First-principles data

At the r2SCAN+rVV10 level, Si(111)/PtS₂(0001) shows a shortest interatomic distance across the interface of 2.23 Å. According to r2SCAN+rVV10 with HSE06 band edges, a PtS₂/Mo₀.₅W₀.₅Te₂ van der Waals heterostructure (remark: this method failed a lab check: barrier for holes) has a ΔEv (bottom layer relative to the top layer) of 1.869 eV. According to r2SCAN+rVV10 with HSE06 band edges, the RuSi(110)/Ca₃PN(110) interface has a ΔEv (film relative to the substrate) of 0.24 eV and a ΔEc (film relative to the substrate) of -0.69 eV. According to r2SCAN+rVV10, Cs₂TeBr₆(111)/hexagonal MoTe₂(0001) has an interface separation energy of 0.25 J/m2, a shortest interatomic distance across the interface of 3.77 Å and a dipole potential step across the interface of -0.16 eV. According to r2SCAN with HSE06 band edges, MgEr deposited on Si(110) (remark: this method failed its lab check; 4f levels left out) has an n-type barrier height of 0.42 eV and a p-type barrier height of 0.70 eV. According to HSE06+SOC, the interface of In₀.₂₅Al₀.₄₃₇₅Ga₀.₃₁₂₅Sb with In₀.₃₁₂₅Al₀.₆₈₇₅Sb, coherently strained to (001)-oriented GaSb has a ΔEc (second layer relative to the first layer) of 0.084 eV, a ΔEv (first layer relative to the second layer) of 0.090 eV, a computed band gap Eg of the first layer of 1.046 eV and a computed band gap Eg of the second layer of 1.220 eV. At the r2SCAN with HSE06 band edges level, largely disordered IrMg on an amorphous HfO₂ substrate, with 4.5 O/nm² at the interface (remark: a learned potential made the glass; doubtful) shows a p-type barrier height of 3.724 eV. At the r2SCAN+rVV10 with HSE06 band edges level, monolayer WSSe (S side down) on TaS2 (remark: this method failed a lab check: a barrier's change between two contacts, against spectra) shows an n-type barrier height of 1.79 eV and a p-type barrier height of 0.14 eV.